Computed values

Within DFT (PBEsol), TaCr₅ (Cmmm) (remark: without LO-TO splitting) is found to have a highest Γ-point phonon frequency of 333 cm⁻¹. Within PBEsol+U, Tm₂O₂S (thulium oxysulfide) (P3̄m1) (remark: doubtful: the run may have ended in a false, metastable or unconverged electronic or spin state) is found to have a magnetic moment of 0.79 μ_B/atom. K₂ZnCoH₆ (P3̄m1) was studied in r2SCAN+rVV10 (remark: doubtful: it includes the strain energy of another functional's geometry), where its ΔH_f equals -0.23 eV/atom. CdAl₄P₄Te (R3m) was studied in DFT (PBEsol), where its volume per atom equals 22.6 A^3/atom. In the lab, unstrained KAlSiO4 (kaliophilite) shows a refractive index of 1.532 (at 589 nm). Within DFT (PBEsol), KAlSiO₄ (I4̄) (-0.5% biaxial strain in the (001) plane) is found to have a lowest photon energy hν with α ≥ 10 μm⁻¹ of 6.648 eV, a reflectance at 589 nm of 5.158 %, a 589 nm refractive index of 1.588, an extinction coefficient κ (λ = 589 nm) of 0.000, a 193 nm refractive index of 1.895 and an extinction coefficient κ (λ = 193 nm) of 0.116. Within r2SCAN+D3(BJ), C₁₂H₁₀P₂Te₂ (P1) (at 6 GPa) (remark: doubtful) is found to have an orientationally averaged effective hole mass (harmonic average) of 0.478 m₀. Rb₂ReCl₆ (Fm3̄m) (on the lattice of K2ReCl6) was studied in DFT (PBEsol), where its magnetic moment equals 0.33 μ_B/atom. Sc₈Ru₂ZnCu (I4/mmm) was studied in DFT (PBEsol), where its lattice parameter a equals 4.531 angstrom, its c equals 22.79 angstrom, its theoretical density equals 4.903 g/cm^3 and its mean distance to the closest neighbouring atom equals 2.759 angstrom. Sn₂BiAsSe₂S₃ (Cm) was studied in SG4, where its reflectance at 589 nm equals 56.26 %, its 589 nm refractive index equals 3.727, its 193 nm refractive index equals 1.167 and its extinction coefficient κ (λ = 193 nm) equals 1.738. VZrPtSe₆ (P3m1) was studied in r2SCAN+rVV10, where its magnetic moment equals 0.14 μ_B/atom. Ca₃Ta₂O₃S₄ (P6₃) was studied in optB86b-vdW, where its DOS within ~0.4 eV of E_F equals 0.273 states/eV per atom. GeH₄ (germanium tetrahydride) (P2₁2₁2₁) was studied in MVS, where its calculated lowest direct band-gap energy E_dir equals 7.101 eV. Within DFT (PBEsol), Sc2Zn5Cd (Amm2) is found to have a DOS within ~0.2 eV of E_F of 0.477 states/eV per atom. Within DFT (r2SCAN), Bi₂Si₃O₉ (P6₃/m) (at 4 GPa) is found to have an orientationally averaged effective hole mass (harmonic average) of 1.518 m₀. VSCl (C2/m) (-2.4% uniaxial strain along [010]) was studied in rev-vdW-DF2 (remark: doubtful: the average over energy may be far from the value at the Fermi level itself, and can even change the other way), where its DOS within ~0.2 eV of E_F equals 0.683 states/eV per atom. N (elemental nitrogen) (P1̄) was studied in rev-vdW-DF2 (remark: doubtful), where its lattice parameter a equals 4.000 angstrom and its b lattice parameter equals 4.003 angstrom. Within MACE-MPA-0 (machine-learned potential), In₂Zr₂Se₃S₃ (Pm) is found to have a volume per atom of 24.4 A^3/atom. Within WC, SrAuBi (P6₃/mmc) is found to have an isotropic shear modulus μ (Hill approximation) of 24.80 GPa, an isotropic Young's modulus in the Voigt–Reuss–Hill (VRH) scheme of 63.46 GPa, a second-order elastic constant C11 of 118.1 GPa, a second-order elastic constant C12 of 62.52 GPa, a second-order elastic constant C13 of 19.72 GPa and a second-order elastic constant C33 of 50.86 GPa. Within DFT (LDA), Pt2Mo-type VNi₂ (+4.5% shear strain between [010] and [100]) is found to have a DOS within ~0.2 eV of E_F of 0.812 states/eV per atom, an average v_F of 3.677 10⁵ m/s, an energy relative to the unstrained structure of 10.45 meV atom⁻¹ and a τ_shear of 7.021 GPa. RbRuO₂ (C2/c) (at 1.5 GPa) was studied in PBEsol+DMFT, where its largest long-lived d-shell local moment in the paramagnetic state equals 0.825 μ_B and its largest instantaneous d-shell moment m_inst equals 1.684 μ_B. Zn₂PN₃ (Cmc2₁) (+1% biaxial strain in the (001) plane) was studied in DFT (r2SCAN), where its energy relative to the unstrained structure equals 2.509 meV atom⁻¹ and its ⟨σ_∥⟩ (tension positive) equals 3.937 GPa. Within SevenNet-0 (machine-learned potential), CrFeIr₂ (Pmmm) (remark: doubtful: it relaxed to a cell whose proportions differ from the given one's by over 8%) is found to have a volume per atom of 13.2 A^3/atom. ordered Si₁.₅Ge₀.₅C (Cmc2₁) (+1% uniaxial strain along [100], other dimensions held) was studied in hybrid DFT (HSE06), where its effective mass of electrons equals 0.29 m₀. Within hybrid DFT (HSE06), CsRb₂CoO₄ (I4̄m2) is found to have a calculated E_gap of 1.16 eV. Within DFT (PBEsol), ScPbIO₆ (P312) (remark: doubtful: two programs disagree under PBEsol) is found to have an extinction coefficient κ (λ = 589 nm) of 0.497. Within DFT (PBEsol), ordered ZrSi₁.₅Ge₀.₅ (Amm2) is found to have a DOS within ~0.2 eV of E_F of 0.232 states/eV per atom. V6AlGa (Amm2) (on the lattice of Ta6AlGa) was studied in DFT (PBEsol), where its DOS within ~0.2 eV of E_F equals 1.170 states/eV per atom. Within WC, ScAl₂BN₄ (P2/m) (on the lattice of GaAl2BN4) is found to have a calculated lowest direct band-gap energy E_dir of 1.606 eV. Within BEEF-vdW, V8Cr (I4/mmm) (on the lattice of Ti8Cr) is found to have a DOS within ~0.2 eV of E_F of 2.168 states/eV per atom. Within DFT (r2SCAN), FeCo₁₅Ni₄ (P4/mmm) (at 7.5 GPa) is found to have a volume per atom of 10.4 A^3/atom. Within DFT (r2SCAN), Ag₂TiN₂ (P3̄m1) is found to have a theoretical density of 7.771 g/cm^3, a mean distance to the closest neighbouring atom of 2.207 angstrom, a lattice parameter a of 3.067 angstrom, a c of 7.651 angstrom and a mean Ag-site bond distance (CN = 3) of 2.432 angstrom. Al2TaC2 (C2/c) was studied in TASK, where its DOS within ~0.4 eV of E_F equals 0.223 states/eV per atom.